Computed values

## orthorhombic IIn [Cmcm, No. 63], at 4 GPa
DFT (PBEsol) results
longest distance from I to its first shell of neighbours: 3.254 Å
change in volume: -12.21 %